DFT results

[a collision-limit estimate on ωB97M(2)//PBE0-D3(BJ)] gas-phase reaction Cu(hfac)(vtms) → Cu(hfac) + SiMe3(vinyl), hfac: hexafluoroacetylacetonato, vtms: vinyltrimethylsilane (remark: not checked against measurements): upper-bound log10 k(p→∞) at 200 °C, with k in s⁻¹ = -2.0, upper-bound log10 k(p→∞) at 300 °C, with k in s⁻¹ = 1.8, upper-bound log10 k(p→∞) at 400 °C, with k in s⁻¹ = 4.5
[a collision-limit estimate on CCSD(T)//PBE0-D3(BJ)] gas-phase reaction Ag(iPr-amd) → Ag + iPr-amd, iPr-amd: N,N'-diisopropylacetamidinato (remark: not checked against measurements): upper-bound log10 k(p→∞) at 200 °C, with k in s⁻¹ = -6.0, upper-bound log10 k(p→∞) at 300 °C, with k in s⁻¹ = -2.0, upper-bound log10 k(p→∞) at 400 °C, with k in s⁻¹ = 0.8
[a collision-limit estimate on CCSD(T)//PBE0-D3(BJ)] gas-phase reaction HfF(OH)3 → Hf(OH)3 + F (remark: not checked against measurements): upper-bound log10 k(p→∞) at 200 °C, with k in s⁻¹ = -57.3, upper-bound log10 k(p→∞) at 300 °C, with k in s⁻¹ = -44.5, upper-bound log10 k(p→∞) at 400 °C, with k in s⁻¹ = -35.5
[a collision-limit estimate on ωB97M-V//PBE0-D3(BJ)] gas-phase reaction FeCp2 → FeCp + Cp (remark: not checked against measurements; unsure, as CCSD(T) disagrees; a ground state's spin is unsure): upper-bound log10 k(p→∞) at 200 °C, with k in s⁻¹ = -23.1, upper-bound log10 k(p→∞) at 300 °C, with k in s⁻¹ = -15.0, upper-bound log10 k(p→∞) at 400 °C, with k in s⁻¹ = -9.4
[a collision-limit estimate on CCSD(T)//PBE0-D3(BJ)] gas-phase reaction TiCp2Cl2 → TiCp2Cl + Cl (remark: not checked against measurements): upper-bound log10 k(p→∞) at 200 °C, with k in s⁻¹ = -17.5, upper-bound log10 k(p→∞) at 300 °C, with k in s⁻¹ = -11.4, upper-bound log10 k(p→∞) at 400 °C, with k in s⁻¹ = -7.1
[a collision-limit estimate on r2SCAN-D4//PBE0-D3(BJ)] gas-phase reaction InH2(OiPr) → InH2 + OiPr (remark: not checked against measurements): upper-bound log10 k(p→∞) at 200 °C, with k in s⁻¹ = -16.4, upper-bound log10 k(p→∞) at 300 °C, with k in s⁻¹ = -10.4, upper-bound log10 k(p→∞) at 400 °C, with k in s⁻¹ = -6.1
[a collision-limit estimate on CCSD(T)//PBE0-D3(BJ)] gas-phase reaction OsO4 → OsO3 + O (remark: not checked against measurements): upper-bound log10 k(p→∞) at 200 °C, with k in s⁻¹ = -28.5, upper-bound log10 k(p→∞) at 300 °C, with k in s⁻¹ = -20.3, upper-bound log10 k(p→∞) at 400 °C, with k in s⁻¹ = -14.6
[a collision-limit estimate on ωB97M(2)//PBE0-D3(BJ)] gas-phase reaction Sc(OMe)3 → Sc(OMe)2 + OMe (remark: not checked against measurements): upper-bound log10 k(p→∞) at 200 °C, with k in s⁻¹ = -33.8, upper-bound log10 k(p→∞) at 300 °C, with k in s⁻¹ = -24.7, upper-bound log10 k(p→∞) at 400 °C, with k in s⁻¹ = -18.3
[a collision-limit estimate on ωB97M(2)//PBE0-D3(BJ)] the gas-phase reaction Si(CH2SiMe3)(NMe2)3 → Si(NMe2)3 + CH2SiMe3 (remark: not checked against measurements): upper-bound log10 k(p→∞) at 200 °C, with k in s⁻¹ = -21.4, upper-bound log10 k(p→∞) at 300 °C, with k in s⁻¹ = -13.8, upper-bound log10 k(p→∞) at 400 °C, with k in s⁻¹ = -8.5
[a collision-limit estimate on ωB97M(2)//PBE0-D3(BJ)] gas-phase reaction Hf(NEt2)4 → Hf(NEt2)3 + NEt2 (remark: not checked against measurements): upper-bound log10 k(p→∞) at 200 °C, with k in s⁻¹ = -23.0, upper-bound log10 k(p→∞) at 300 °C, with k in s⁻¹ = -15.4, upper-bound log10 k(p→∞) at 400 °C, with k in s⁻¹ = -10.0
[a collision-limit estimate on ωB97M-V//PBE0-D3(BJ)] the gas-phase reaction WCl2(NMe2)4 → WCl(NMe2)4 + Cl (remark: not checked against measurements; the functionals disagree widely): upper-bound log10 k(p→∞) at 200 °C, with k in s⁻¹ = -13.5, upper-bound log10 k(p→∞) at 300 °C, with k in s⁻¹ = -8.2, upper-bound log10 k(p→∞) at 400 °C, with k in s⁻¹ = -4.4
[a collision-limit estimate on r2SCAN-D4//PBE0-D3(BJ)] the gas-phase reaction Bi(OH)3 → Bi(OH)2 + OH (remark: not checked against measurements): upper-bound log10 k(p→∞) at 200 °C, with k in s⁻¹ = -17.6, upper-bound log10 k(p→∞) at 300 °C, with k in s⁻¹ = -11.3, upper-bound log10 k(p→∞) at 400 °C, with k in s⁻¹ = -7.0
[a collision-limit estimate on CCSD(T)//PBE0-D3(BJ)] gas-phase reaction HfH(OMe)3 → Hf(OMe)3 + H (remark: not checked against measurements): upper-bound log10 k(p→∞) at 200 °C, with k in s⁻¹ = -18.5, upper-bound log10 k(p→∞) at 300 °C, with k in s⁻¹ = -12.0, upper-bound log10 k(p→∞) at 400 °C, with k in s⁻¹ = -7.5
[a collision-limit estimate on CCSD(T)//PBE0-D3(BJ)] gas-phase reaction Y(OtBu)3 → Y(OtBu)2 + OtBu (remark: not checked against measurements): upper-bound log10 k(p→∞) at 200 °C, with k in s⁻¹ = -33.7, upper-bound log10 k(p→∞) at 300 °C, with k in s⁻¹ = -24.5, upper-bound log10 k(p→∞) at 400 °C, with k in s⁻¹ = -18.0
[a collision-limit estimate on CCSD(T)//PBE0-D3(BJ)] gas-phase reaction Co(MeCp)(C2H4)2 → Co(MeCp)(C2H4) + C2H4 (remark: not checked against measurements; a large T1 diagnostic): upper-bound log10 k(p→∞) at 200 °C, with k in s⁻¹ = 7.2, upper-bound log10 k(p→∞) at 300 °C, with k in s⁻¹ = 9.4, upper-bound log10 k(p→∞) at 400 °C, with k in s⁻¹ = 10.9
[a collision-limit estimate on PBE0-D3(BJ)] gas-phase reaction GeF4(SMe2) → GeF4 + Me2S (remark: not checked against measurements; at the collision or kT/h limit): upper-bound log10 k(p→∞) at 300 °C, with k in s⁻¹ = 13.1
[a collision-limit estimate on ωB97M-V//PBE0-D3(BJ)] gas-phase reaction HfF4(SMe2) → HfF4 + Me2S (remark: not checked against measurements): upper-bound log10 k(p→∞) at 200 °C, with k in s⁻¹ = 9.2, upper-bound log10 k(p→∞) at 300 °C, with k in s⁻¹ = 10.7, upper-bound log10 k(p→∞) at 400 °C, with k in s⁻¹ = 11.7
[a collision-limit estimate on ωB97M-V//PBE0-D3(BJ)] gas-phase reaction B(CH2Ph)Cl2 → BCl2 + CH2Ph (remark: not checked against measurements): upper-bound log10 k(p→∞) at 200 °C, with k in s⁻¹ = -23.8, upper-bound log10 k(p→∞) at 300 °C, with k in s⁻¹ = -16.2, upper-bound log10 k(p→∞) at 400 °C, with k in s⁻¹ = -10.8
[a collision-limit estimate on PBE0-D3(BJ)] gas-phase reaction GaMe2(NCO) → GaMe2 + NCO (remark: not checked against measurements): upper-bound log10 k(p→∞) at 200 °C, with k in s⁻¹ = -31.3, upper-bound log10 k(p→∞) at 300 °C, with k in s⁻¹ = -22.6, upper-bound log10 k(p→∞) at 400 °C, with k in s⁻¹ = -16.5
[a collision-limit estimate on CCSD(T)//PBE0-D3(BJ)] gas-phase reaction HfCl(NH2)3 → Hf(NH2)3 + Cl (remark: not checked against measurements): upper-bound log10 k(p→∞) at 200 °C, with k in s⁻¹ = -41.3, upper-bound log10 k(p→∞) at 300 °C, with k in s⁻¹ = -31.2, upper-bound log10 k(p→∞) at 400 °C, with k in s⁻¹ = -24.1
[a collision-limit estimate on CCSD(T)//PBE0-D3(BJ)] gas-phase reaction VO(NEtMe)3 → VO(NEtMe)2 + NEtMe (remark: not checked against measurements): upper-bound log10 k(p→∞) at 200 °C, with k in s⁻¹ = -12.4, upper-bound log10 k(p→∞) at 300 °C, with k in s⁻¹ = -6.5, upper-bound log10 k(p→∞) at 400 °C, with k in s⁻¹ = -2.4
[a collision-limit estimate on CCSD(T)//PBE0-D3(BJ)] gas-phase reaction MoO2Cl2(NMe3) → MoO2Cl2 + NMe3 (remark: not checked against measurements): upper-bound log10 k(p→∞) at 200 °C, with k in s⁻¹ = 8.4, upper-bound log10 k(p→∞) at 300 °C, with k in s⁻¹ = 10.3, upper-bound log10 k(p→∞) at 400 °C, with k in s⁻¹ = 11.5
[a collision-limit estimate on PBE0-D3(BJ)] gas-phase reaction [Ba(OMe)2]2 → 2 Ba(OMe)2 (remark: not checked against measurements): upper-bound log10 k(p→∞) at 200 °C, with k in s⁻¹ = -0.5, upper-bound log10 k(p→∞) at 300 °C, with k in s⁻¹ = 3.1, upper-bound log10 k(p→∞) at 400 °C, with k in s⁻¹ = 5.7
[a collision-limit estimate on PBE0-D3(BJ)] gas-phase reaction InCl2(Me-amd) → InCl(Me-amd) + Cl, Me-amd: N,N'-dimethylacetamidinato (remark: not checked against measurements): upper-bound log10 k(p→∞) at 200 °C, with k in s⁻¹ = -26.0, upper-bound log10 k(p→∞) at 300 °C, with k in s⁻¹ = -18.4, upper-bound log10 k(p→∞) at 400 °C, with k in s⁻¹ = -13.2
[a collision-limit estimate on CCSD(T)//PBE0-D3(BJ)] gas-phase reaction SnMe3(OEt) → SnMe2(OEt) + Me (remark: not checked against measurements): upper-bound log10 k(p→∞) at 200 °C, with k in s⁻¹ = -13.6, upper-bound log10 k(p→∞) at 300 °C, with k in s⁻¹ = -8.0, upper-bound log10 k(p→∞) at 400 °C, with k in s⁻¹ = -4.1
[a collision-limit estimate on CCSD(T)//PBE0-D3(BJ)] gas-phase reaction CoCl2(NCMe) → CoCl2 + MeCN, NCMe: acetonitrile (remark: not checked against measurements): upper-bound log10 k(p→∞) at 200 °C, with k in s⁻¹ = 6.3, upper-bound log10 k(p→∞) at 300 °C, with k in s⁻¹ = 7.9, upper-bound log10 k(p→∞) at 400 °C, with k in s⁻¹ = 9.1
[a collision-limit estimate on r2SCAN-D4//PBE0-D3(BJ)] gas-phase reaction Si(NCO)4 → Si(NCO)3 + NCO (remark: not checked against measurements): upper-bound log10 k(p→∞) at 200 °C, with k in s⁻¹ = -35.0, upper-bound log10 k(p→∞) at 300 °C, with k in s⁻¹ = -25.5, upper-bound log10 k(p→∞) at 400 °C, with k in s⁻¹ = -18.8
[a collision-limit estimate on ωB97M(2)//PBE0-D3(BJ)] gas-phase reaction GaMe2(NMe2) → GaMe2 + NMe2 (remark: not checked against measurements): upper-bound log10 k(p→∞) at 200 °C, with k in s⁻¹ = -18.2, upper-bound log10 k(p→∞) at 300 °C, with k in s⁻¹ = -11.7, upper-bound log10 k(p→∞) at 400 °C, with k in s⁻¹ = -7.0
[a collision-limit estimate on ωB97M(2)//PBE0-D3(BJ)] gas-phase reaction AlMe3(NCMe) → AlMe3 + MeCN, NCMe: acetonitrile (remark: not checked against measurements): upper-bound log10 k(p→∞) at 200 °C, with k in s⁻¹ = 10.0, upper-bound log10 k(p→∞) at 300 °C, with k in s⁻¹ = 11.3, upper-bound log10 k(p→∞) at 400 °C, with k in s⁻¹ = 12.2
[a collision-limit estimate on CCSD(T)//PBE0-D3(BJ)] gas-phase reaction Ti(nPr)4 → Ti(nPr)3 + nPr (remark: not checked against measurements): upper-bound log10 k(p→∞) at 200 °C, with k in s⁻¹ = -9.0, upper-bound log10 k(p→∞) at 300 °C, with k in s⁻¹ = -4.0, upper-bound log10 k(p→∞) at 400 °C, with k in s⁻¹ = -0.4
[a collision-limit estimate on CCSD(T)//PBE0-D3(BJ)] gas-phase reaction BH2Me → BHMe + H (remark: not checked against measurements): upper-bound log10 k(p→∞) at 200 °C, with k in s⁻¹ = -31.4, upper-bound log10 k(p→∞) at 300 °C, with k in s⁻¹ = -22.9, upper-bound log10 k(p→∞) at 400 °C, with k in s⁻¹ = -17.0
[a collision-limit estimate on PBE0-D3(BJ)] gas-phase reaction Ir(acac)(CO)2 → Ir(CO)2 + acac, acac: acetylacetonato (remark: not checked against measurements; spin-orbit coupling is treated only roughly): upper-bound log10 k(p→∞) at 200 °C, with k in s⁻¹ = -27.1, upper-bound log10 k(p→∞) at 300 °C, with k in s⁻¹ = -18.8, upper-bound log10 k(p→∞) at 400 °C, with k in s⁻¹ = -13.0